DFT results

DFT (r2SCAN) gives Fr2NaGaCl5F (space group I4mm) a cell volume per atom of 26.9 Å³ per atom.